When Fe38O39 (P-1) is calculated with r2SCAN+U, the density is 5.77 g/cm³ and the energy above competing phases is 26 meV/atom. When Ga<sub>3</sub>Fe<sub>2</sub>Mn<sub>4</sub> (P-3m1, trigonal) is calculated with r²SCAN, the density is 7.33 g/cm³, the energy above competing phases is 50 meV/atom, the cohesive energy is 3.54 eV/atom and the states at Fermi level is 0.56 per eV per atom. When Fe<sub>4</sub>YGe<sub>2</sub> (Pnnm, orthorhombic) is calculated with r²SCAN, the density is 7.20 g/cm³, the energy above competing phases is 42 meV/atom, the cohesive energy is 4.66 eV/atom and the states at Fermi level is 0.47 per eV per atom. When nickel aluminate (NiAl<sub>2</sub>O<sub>4</sub>) (Pnma, orthorhombic) is calculated with r2SCAN+U, the density is 4.43 g/cm³. Experimentally, NiAl2O4 (spinel, Fd-3m) has a density of 4.52 g/cm³ (X-ray density). We ran r²SCAN on Cu<sub>4</sub>Ni<sub>5</sub> (P-3m1, trigonal) and found that its density is 9.27 g/cm³, its energy above competing phases is 15 meV/atom, its cohesive energy is 4.30 eV/atom and its states at Fermi level is 0.79 per eV per atom. When TaIrSr<sub>2</sub>O<sub>6</sub> (C2/m, monoclinic) is calculated with r²SCAN, the density is 8.48 g/cm³, the energy above competing phases is 11 meV/atom and the cohesive energy is 6.25 eV/atom. We ran r2SCAN+rVV10 on Pd<sub>2</sub>MgLi<sub>3</sub> (Pmm2, orthorhombic) and found that its density is 4.84 g/cm³, its energy above competing phases is 34 meV/atom, its cohesive energy is 2.95 eV/atom and its states at Fermi level is 0.27 per eV per atom. We ran r2SCAN+rVV10 on Sn<sub>16</sub>In<sub>31</sub>MnSe<sub>16</sub> (P2, monoclinic) and found that its density is 5.45 g/cm³, its energy above competing phases is 69 meV/atom, its cohesive energy is 3.15 eV/atom and its states at Fermi level is 0.00 per eV per atom. When Mn<sub>2</sub>YGe<sub>2</sub> (I4/mmm, tetragonal) is calculated with r²SCAN, the density is 6.30 g/cm³ and the cohesive energy is 4.26 eV/atom. Measurements on it find a density of 6.63 g/cm³ (ThCr2Si2 type, powder, 293 K, from lattice constants, neutron diffraction). We ran r²SCAN on CoFeZr<sub>4</sub> (I422, tetragonal) and found that its density is 7.08 g/cm³, its energy above competing phases is 84 meV/atom, its cohesive energy is 5.42 eV/atom and its states at Fermi level is 0.75 per eV per atom. We ran r2SCAN+rVV10 on Ba3Al2N4 (Pnna) and found that its density is 5.51 g/cm³, its energy above competing phases is -55 meV/atom and its cohesive energy is 4.90 eV/atom. As measured, it has a density of 5.457 g/cm³ (orthorhombic, single crystal, calculated from lattice parameters). When Al<sub>32</sub>O (P-43m, cubic) (ISPIN = 1) is calculated with r²SCAN, the density is 2.83 g/cm³, the cohesive energy is 3.69 eV/atom and the states at Fermi level is 0.35 per eV per atom.